{"formula": "sodium hexachloroniobate", "sg": "P21/c", "xc": "LDA", "calculated band gap [eV]": 2.13}
{"formula": "TaMoS2Se2", "sg": "P3m1", "case": "point defect Cl_Se (next to 3 Mo), site fraction 1/8", "xc": "rev-vdW-DF2", "density of states within about 0.4 eV of the Fermi level [states/eV per atom]": 0.496}
{"formula": "InGa2P3(10-10) surface", "sg": "P63mc", "case": "thickness t = 6.8 Å", "xc": "PET-OMAD-S (machine-learned potential)", "surface energy [J/m2]": 0.65}
{"formula": "TiPtSi2(010) surface", "sg": "Pmc21", "case": "thickness t = 4.7 Å", "xc": "r2SCAN", "density of states within about 0.2 eV of the Fermi level [states/eV per atom]": 0.630}
{"formula": "CoMnAs2(100) surface", "sg": "Pmn21", "case": "thickness t = 6.9 Å", "xc": "SevenNet-0 (machine-learned potential)", "surface energy [J/m2]": 1.17}
{"formula": "AuBiTe4", "sg": "P2/m", "xc": "PBEsol", "density of states within about 0.2 eV of the Fermi level [states/eV per atom]": 0.395}
{"formula": "FeCoPt2(110) surface", "sg": "Pmmm", "case": "thickness t = 4.4 Å", "xc": "PBE", "remark": "doubtful", "net magnetic moment [μB/atom]": 1.52}
{"formula": "ScTaGe4", "sg": "F222", "xc": "MACE-MPA-0 (machine-learned potential)", "volume [Å³/atom]": 16.9}